| formula | space group | case | theory | remark | ΔE<sub>f</sub> [eV] |
|---|---|---|---|---|---|
| monoclinic In<sub>2</sub>Ga<sub>4</sub>PAs<sub>5</sub> | Cm | neutral As vacancy (VAs) (site 3 of 5), relative to the pure elements, supercell of 36 atoms | r2SCAN+D3(BJ)-ATM | - | 3.9 |
| tetragonal IrGaO<sub>4</sub> | I4<sub>1</sub>md | neutral Ir vacancy (VIr), relative to the pure elements, supercell of 24 atoms | MS-PBEl | doubtful: it includes the strain energy of another functional's geometry | 7.2 |
| Cd2SnO4 | Pbam | neutral Ti interstitial, 28-atom cell, from the pure elements | SevenNet-0 (machine-learned potential) | - | 0.0 |
| tetragonal TiV<sub>2</sub>Sn | P4<sub>2</sub>/mmc | neutral antisite Sn on the Ti sublattice (Sn<sub>Ti</sub>), relative to the pure elements, supercell of 32 atoms | PET-OMAD-S (machine-learned potential) | - | 1.3 |
| WFeIr2 | P4/mmm | neutral W vacancy, 32-atom cell, from the pure elements | DFT-r2SCAN | doubtful: it includes the strain energy of another functional's geometry | -0.4 |
| orthorhombic ZrGaAl | Pnma | neutral antisite Al on the Zr sublattice (AlZr), relative to the pure elements, supercell of 24 atoms | DFT-HSE06 | doubtful: it includes the strain energy of another functional's geometry | 3.2 |
| ordered Hf<sub>0.75</sub>Ti<sub>0.25</sub>Se<sub>2</sub> | - | neutral Se vacancy (VSe) (site 2 of 4) in a sheet, relative to the pure elements, supercell of 36 atoms | MACE-MPA-0 (machine-learned potential) | - | 1.7 |
| WMo3Se6Te2 | Pm | neutral Te vacancy (next to 2 Mo and 1 W), 24-atom cell, from the pure elements | DFT-HSE06 | doubtful: it includes the strain energy of another functional's geometry | 2.4 |
| tetragonal ScNbPd<sub>14</sub> | P4/mmm | neutral Pd vacancy (VPd) (site 5 of 5), relative to the pure elements, supercell of 32 atoms | MACE-MPA-0 (machine-learned potential) | - | 1.6 |
| orthorhombic Mg<sub>3</sub>Cd<sub>4</sub>ZnO<sub>8</sub> | Pmm2 | neutral Mg vacancy (VMg) (site 2 of 2), relative to the pure elements, supercell of 32 atoms | DFT-HSE06 | doubtful: it includes the strain energy of another functional's geometry | 8.6 |
| TaIrRhZn | I-4m2 | neutral Ta vacancy, 32-atom cell, from the pure elements | DFT-r2SCAN | - | 3.9 |
| rhombohedral Zr<sub>3</sub>N<sub>2</sub> | R-3c | neutral interstitial N (N<sub>i</sub>), 30-atom cell, N-rich growth conditions | DFT-r2SCAN | - | -3.5 |
| cubic RhNiZn<sub>2</sub> | Fm-3m | neutral Rh vacancy (VRh), relative to the pure elements, supercell of 32 atoms | OFR2 | doubtful: it includes the strain energy of another functional's geometry | 1.0 |
| V | Pm-3n | neutral O interstitial, 32-atom cell, from the pure elements | DFT-HSE06 | doubtful: it includes the strain energy of another functional's geometry | -4.3 |
| tetragonal PtPd<sub>4</sub>InGe | P4/mmm | neutral antisite In on the Pd sublattice (InPd), relative to the pure elements, supercell of 28 atoms | MS-B86bl | doubtful: it includes the strain energy of another functional's geometry | 0.1 |
| monoclinic YCuSe<sub>2</sub> | P2<sub>1</sub>/c | neutral Cu vacancy (VCu), relative to the pure elements, supercell of 32 atoms | DFT (LDA) | doubtful: it includes the strain energy of another functional's geometry | 0.4 |
| triclinic BiSbSTe<sub>2</sub> | P1 | neutral Sb vacancy (VSb) (3-fold site), relative to the pure elements, supercell of 30 atoms | MACE-MPA-0+D3(BJ) (machine-learned potential) | - | 1.3 |
| monoclinic Sc<sub>4</sub>In<sub>2</sub>AlN<sub>7</sub> | Cm | neutral Sc vacancy (VSc) (site 4 of 4), relative to the pure elements, supercell of 42 atoms | DFT-r2SCAN | - | 9.6 |
| cubic Ti<sub>2</sub>Rh<sub>6</sub>B | Fm-3m | neutral Ti vacancy (VTi), relative to the pure elements, supercell of 36 atoms | DFT-HSE06 | doubtful: it includes the strain energy of another functional's geometry | 5.2 |
| SnGe7C2 | I-4m2 | neutral Ge-on-C antisite, 50-atom cell, from the pure elements | DFT-r2SCAN | - | -2.7 |
| monoclinic SnGe<sub>4</sub>O<sub>9</sub> | C2 | neutral interstitial Sn (Sn<sub>i</sub>), relative to the pure elements, supercell of 28 atoms | DFT-PBEsol | - | 1.2 |
| trigonal Cd<sub>2</sub>Hg<sub>2</sub>SSe<sub>3</sub> | P3m1 | neutral S vacancy (VS), relative to the pure elements, supercell of 32 atoms | DFT-HSE06 | doubtful: it includes the strain energy of another functional's geometry | 1.7 |
| monoclinic UPb<sub>2</sub>TeO<sub>8</sub> | P2<sub>1</sub>/c | neutral antisite Te on the Pb sublattice (TePb), relative to the pure elements, supercell of 24 atoms | DFT-r2SCAN | - | 2.8 |
| rhombohedral Ag<sub>4</sub>Al<sub>3</sub> | R3 | neutral Ag vacancy (VAg) (site 1 of 2), 28-atom cell, Ag-rich growth conditions | DFT-r2SCAN | - | 0.6 |
| SnGeSi4N8 | I-4 | neutral Sn vacancy, 56-atom cell, from the pure elements | DFT-r2SCAN | - | 7.4 |
| orthorhombic La<sub>2</sub>Pt<sub>5</sub>Zn<sub>5</sub> | Pmmm | neutral Pt vacancy (VPt) (next to 4 Pt and 4 Zn), relative to the pure elements, supercell of 24 atoms | DFT-PBEsol | - | 1.9 |
| BaCaMgZn | F-43m | neutral C interstitial, 32-atom cell, from the pure elements | SevenNet-l3i5 (machine-learned potential) | - | 1.1 |
| orthorhombic TiFeSi | Pnma | neutral Fe vacancy (VFe), relative to the pure elements, supercell of 24 atoms | DFT-PBEsol | - | 2.2 |
| trigonal PbVAsO<sub>6</sub> | P312 | neutral O vacancy (Vac<sub>O</sub>), relative to the pure elements, supercell of 27 atoms | DFT-r2SCAN | doubtful | 2.0 |
| In3AlAsSb3 | C2 | neutral Al-on-As antisite, 48-atom cell, from the pure elements | r2SCAN+SOC | doubtful: it includes the strain energy of another functional's geometry | 2.2 |
| Zr2Ru3PdSi3 | Amm2 | neutral Si vacancy (next to 1 Pd, 6 Ru and 2 Zr), 36-atom cell, from the pure elements | DFT-PBEsol | - | 2.5 |
| cubic V<sub>2</sub>MoCr | Fm-3m | neutral antisite vanadium on the Mo sublattice, relative to the pure elements, supercell of 32 atoms | DFT-HSE06 | doubtful: it includes the strain energy of another functional's geometry | 0.3 |